According to DFT (LDA), H2 I1 La1 (space group R$\bar{3}$m) (remark: doubtful: it includes the strain energy of another functional's geometry) has a formation energy of -1.2 eV per atom.
At the GAM level, C8H4N2 (space group P21/c) (remark: doubtful: it includes the strain energy of another functional's geometry) shows a formation energy of 0.0 eV per atom.